Task: estimate the r2SCAN+rVV10 result for wz-AlN with a cation-site La concentration of 8.33% ((0001) film at +1% biaxial strain, one quasi-random Al44La4N48 cell, uniform polarization reversal through the layered hexagonal structure).
Answer: mean displacement of the anion sublattice relative to the cation sublattice 1.151 angstrom and mean effective charge of an anion over its switching displacement -2.99 e

Task: estimate the r2SCAN+rVV10 result for the polar Pca2₁ phase of Hf0.5Zr0.5O2 with 12.5 cat.% Yb and compensating vacancies on 3.12% of O sites (stress-free, one quasi-random Hf14Zr14Yb4O62 cell, uniform polarization reversal with the polar and spacer layers swapping roles).
Answer: mean displacement of the anion sublattice relative to the cation sublattice 0.454 angstrom and mean effective charge of an anion over its switching displacement -1.99 e

Task: estimate the r2SCAN+rVV10 result for the ferroelectric orthorhombic phase of ZrO2 with 12.5% Ce on cation sites, the dopants in a cluster of adjacent sites (stress-free, Zr28Ce4O64 cell, uniform polarization reversal with oxygen crossing the cation planes, through Pbcm).
Answer: mean displacement of the anion sublattice relative to the cation sublattice 0.761 angstrom and mean effective charge of an anion over its switching displacement -2.03 e

Task: estimate the r2SCAN+rVV10 result for the polar Pca2₁ phase of ZrO2 with 12.5 cat.% Lu and compensating vacancies on 3.12% of O sites (stress-free, one quasi-random Zr28Lu4O62 cell, uniform polarization reversal through the tetragonal structure).
Answer: mean displacement of the anion sublattice relative to the cation sublattice 0.409 angstrom and mean effective charge of an anion over its switching displacement -2.00 e

Task: estimate the r2SCAN+rVV10 result for substoichiometric polar Pca2_1 HfO2 with uncompensated oxygen vacancies occupying 1.56% of the O sublattice ((111) film at +2% biaxial strain, Hf32O63 cell, uniform polarization reversal with the polar and spacer layers swapping roles).
Answer: mean displacement of the anion sublattice relative to the cation sublattice 0.537 angstrom and mean effective charge of an anion over its switching displacement -1.96 e

Q: What does r2SCAN+rVV10 give for Zr-doped polar orthorhombic HfO2 (Pca2₁) with Zr on 25% of cation sites (stress-free, one quasi-random Hf24Zr8O64 cell, uniform polarization reversal with oxygen crossing the cation planes, through Pbcm)?
A: The mean displacement of the anion sublattice relative to the cation sublattice is 0.691 angstrom and the mean effective charge of an anion over its switching displacement is -2.04 e.

Q: What does r2SCAN+rVV10 give for the polar Pca2₁ phase of HfO2 with 12.5 cat.% In and compensating vacancies on 3.12% of O sites (stress-free, one quasi-random Hf28In4O62 cell, uniform polarization reversal with the polar and spacer layers swapping roles)?
A: The mean displacement of the anion sublattice relative to the cation sublattice is 0.498 angstrom and the mean effective charge of an anion over its switching displacement is -1.94 e.

Task: estimate the r2SCAN+rVV10 result for polar orthorhombic (Pca21) Hf0.5Zr0.5O2 with Zn on 6.25% of the cation sites and compensating vacancies on 3.12% of the O sites (stress-free, one quasi-random Hf15Zr15Zn2O62 cell, uniform polarization reversal with oxygen crossing the cation planes, through Pbcm).
Answer: mean displacement of the anion sublattice relative to the cation sublattice 0.753 angstrom and mean effective charge of an anion over its switching displacement -1.99 e

Task: estimate the r2SCAN+rVV10 result for the polar Pca2₁ phase of ZrO2 with 6.25 cat.% Y and compensating vacancies on 1.56% of O sites ((001) film at 0% biaxial strain, one quasi-random Zr30Y2O63 cell, uniform polarization reversal with oxygen crossing the cation planes, through Pbcm).
Answer: mean displacement of the anion sublattice relative to the cation sublattice 0.720 angstrom and mean effective charge of an anion over its switching displacement -2.01 e

Task: estimate the r2SCAN+rVV10 result for the polar Pca2₁ phase of HfO2 with 3.12 cat.% Ca and compensating vacancies on 1.56% of O sites ((111) film at -1% biaxial strain, one quasi-random Hf31CaO63 cell, uniform polarization reversal with oxygen crossing the cation planes, through Pbcm).
Answer: mean displacement of the anion sublattice relative to the cation sublattice 0.675 angstrom and mean effective charge of an anion over its switching displacement -2.02 e

Q: What does r2SCAN+rVV10 give for Si-doped polar orthorhombic HfO2 (Pca2₁) with Si on 6.25% of cation sites ((111) film at -2% biaxial strain, one quasi-random Hf30Si2O64 cell, uniform polarization reversal through the tetragonal structure) (remark: the tetragonal structure is distorted)?
A: The mean displacement of the anion sublattice relative to the cation sublattice is 0.424 angstrom and the mean effective charge of an anion over its switching displacement is -1.93 e.

Q: What does r2SCAN+rVV10 give for the polar Pca2₁ phase of Hf0.5Zr0.5O2 with 6.25 cat.% Ga and compensating vacancies on 1.56% of O sites ((001) film at -1% biaxial strain, one quasi-random Hf15Zr15Ga2O63 cell, uniform polarization reversal with oxygen crossing the cation planes, through Pbcm)?
A: The mean displacement of the anion sublattice relative to the cation sublattice is 0.736 angstrom and the mean effective charge of an anion over its switching displacement is -1.99 e.

Q: What does r2SCAN+rVV10 give for wz-AlN with a cation-site In concentration of 33.3% ((0001) film at 0% biaxial strain, one quasi-random Al32In16N48 cell, uniform polarization reversal through the layered hexagonal structure)?
A: The mean displacement of the anion sublattice relative to the cation sublattice is 1.257 angstrom and the mean effective charge of an anion over its switching displacement is -2.97 e.

Task: estimate the r2SCAN+rVV10 result for polar orthorhombic (Pca21) Hf0.5Zr0.5O2 with Sn on 6.25% of the cation sites and uncompensated vacancies on 1.56% of the O sites (stress-free, one quasi-random Hf15Zr15Sn2O63 cell, uniform polarization reversal through the tetragonal structure).
Answer: mean displacement of the anion sublattice relative to the cation sublattice 0.518 angstrom and mean effective charge of an anion over its switching displacement -1.99 e

Q: What does r2SCAN+rVV10 give for HfO2:(Nb,N) in the polar Pca2₁ phase, 12.5% cation-site Nb and 6.25% anion-site N (stress-free, one quasi-random Hf28Nb4O60N4 cell, uniform polarization reversal with oxygen crossing the cation planes, through Pbcm)?
A: The mean displacement of the anion sublattice relative to the cation sublattice is 0.682 angstrom and the mean effective charge of an anion over its switching displacement is -2.03 e.

Task: estimate the r2SCAN+rVV10 result for the polar Pca2₁ phase of Hf0.5Zr0.5O2 with 6.25 cat.% La and compensating vacancies on 1.56% of O sites ((111) film at +3% biaxial strain, one quasi-random Hf15Zr15La2O63 cell, uniform polarization reversal with oxygen crossing the cation planes, through Pbcm).
Answer: mean displacement of the anion sublattice relative to the cation sublattice 0.802 angstrom and mean effective charge of an anion over its switching displacement -2.03 e